wolframite-type MnWO4, biaxially strained by +3% in the (100) plane by DFT-PBE -> net magnetization 0.83 μ_B/atom